Calculated properties

Within PBE, L11 PtCo (11-20) (R-3m, #166) (t_film = 6.8 Å) is found to have a net magnetization of 1.17 μB per atom.

A (110) film of Co (about 9 Å thick, with Fe for the outermost Co) was studied in LDA, where its net magnetization equals 1.93 μB per atom.

Ti3VO8 (Cm) was studied in r2SCAN, where its net magnetization equals 0.08 μB per atom.

Within r2SCAN, rhombohedral RhCo (11-20) (R-3m, #166) (t_film = 6.5 Å) is found to have a net magnetization of 1.45 μB per atom.

orthorhombic Cd3CoSe3S (Amm2, #38) was studied in optB88-vdW, where its net magnetization equals 0.38 μB per atom.

Within revPBE, orthorhombic TiCoCu2 (1 1 0) (Pmmm, #47) (t_film = 8.7 Å) (remark: doubtful) is found to have a net magnetization of 0.10 μB per atom.

Within PBEsol, tetragonal SrFePdGe2 (1 0 0) (I-4m2, #119) (t_film = 8.5 Å) is found to have a net magnetization of 0.37 μB per atom.

Within PBE, B27 FeB (0 0 1) (t_film = 7.9 Å) is found to have a net magnetization of 0.83 μB per atom.

Within PBEsol, L12 Pd3Fe (1 1 1) (t_film = 6.6 Å) is found to have a net magnetization of 1.04 μB per atom.

Within PBE, a (110) film of CoFe (about 12 Å thick, with Pt for the outermost Fe) is found to have a net magnetization of 1.79 μB per atom.

Within PBEsol, monoclinic NiCu (1 0 0) (C2/m, #12) (t_film = 4.0 Å) is found to have a net magnetization of 0.13 μB per atom.

Mn4SbAs3 (P-6m2) was studied in PBEsol, where its net magnetization equals 1.47 μB per atom.

rhombohedral Fe3Ni2 (0001) (R-3m, #166) (t_film = 4.1 Å) was studied in PBE, where its net magnetization equals 2.00 μB per atom.

orthorhombic CrGe2S3 (Immm, #71) was studied in PBEsol, where its net magnetization equals 0.67 μB per atom.

Within LDA, tetragonal VMn7CN (P4/mmm, #123) (remark: doubtful) is found to have a net magnetization of 0.10 μB per atom.

Within optB88-vdW, orthorhombic MnFe3 (Cmmm, #65) is found to have a net magnetization of 1.83 μB per atom.

Within PBE, the (101) surface of MnSn2 (I4/mcm) (10.3 Å film) is found to have a net magnetization of 0.84 μB per atom.

cubic FeCo2Si (1 1 0) (Fm-3m, #225) (t_film = 7.8 Å) was studied in PBEsol, where its net magnetization equals 1.24 μB per atom.

cubic CoMn (Pm-3m, #221) was studied in PBE, where its net magnetization equals 1.99 μB per atom.

A (100) film of TiAl3 (approx. thickness 10 Å, Ag instead of the outermost Al) was studied in PBE, where its net magnetization equals 0.10 μB per atom.

Within PBEsol, trigonal CoPd3Ag5Sn3 (P3m1, #156) is found to have a net magnetization of 0.15 μB per atom.

The (11-20) surface of NaFeO2 (R-3m) (7.1 Å film) was studied in WC, where its net magnetization equals 0.60 μB per atom.

Within PW91, tetragonal Co2Cu (1 0 0) (I4/mmm, #139) (t_film = 5.1 Å) is found to have a net magnetization of 1.21 μB per atom.

tetragonal LiFeAs (1 0 0) (P4/nmm, #129) (t_film = 3.8 Å) was studied in revPBE, where its net magnetization equals 0.78 μB per atom.

Within PBE, L12 Fe3Ni (1 1 1) (t_film = 8.0 Å) is found to have a net magnetization of 1.96 μB per atom.

Within LDA+U, a sheet of MnC2O6 (P21/c) (2 layers) is found to have a net magnetization of 0.33 μB per atom.

L10 PdNi (1 1 0) (t_film = 9.4 Å) was studied in r2SCAN+rVV10, where its net magnetization equals 0.64 μB per atom.

A sheet of ZrVS2Se2 (Pm) (2 layers) was studied in PBE+D3(BJ), where its net magnetization equals 0.18 μB per atom.

monoclinic RuCo (P2/m, #10) was studied in PW91, where its net magnetization equals 0.50 μB per atom.

Within LDA, trigonal MnZnTe2 (10-10) (P-3m1, #164) (t_film = 10.7 Å) is found to have a net magnetization of 1.17 μB per atom.

tetragonal BaMn2P2 (1 0 1) (I4/mmm, #139) (t_film = 10.8 Å) was studied in r2SCAN, where its net magnetization equals 0.93 μB per atom.

monoclinic TiIrBr6 (C2/c, #15) was studied in vdW-DF-cx, where its net magnetization equals 0.12 μB per atom.